Calculated properties

We ran r2SCAN on CrBiO4 (No. 15) and found that its density is 7.136 g cm⁻³, its mean nearest-neighbour distance is 1.823 Å, its a-axis lattice constant is 7.190 Å, its lattice constant b is 11.70 Å, its length of lattice vector c is 5.082 Å and its cell angle beta (conventional cell) is 134.9 degrees.

When Mg6BeSe3Te4 (R3m) is calculated with PET-MAD-S 1.6 (machine-learned potential), the B0 is 42 GPa.

We ran LDA on ordered Li0.5Na0.5NbO3 (No. 25) (remark: doubtful) and found that its electron band mass is 0.45 m₀.

When CsHgBiF6 (P312) is calculated with r2SCAN, the mean atomic volume is 23 Å³/atom.

We ran HSEsol on NbRuIrMo (No. 47) and found that its transverse elastic wave velocity in the polycrystal is 2.978 km s⁻¹ and its θD from elastic constants is 405.9 K.

We ran PBEsol on B5AlN4As2 (No. 156) and found that its average DOS within approximately ±0.4 eV of the Fermi level is 0.110 states/eV per atom.

We ran HSE06 on HfRh4Zn2Si (P4/mmm) and found that its mean atomic volume is 14 Å³/atom.

When Pt3TeS5 (No. 8) (-1.5% uniaxial strain along [010]) is calculated with BEEF-vdW (remark: doubtful: it relaxed to a cell whose proportions differ from the given one's by over 8%), the energy difference ΔE with respect to the unstrained lattice is 1.857 meV per atom and the uniaxial stress σ (positive in tension) is -1.725 GPa.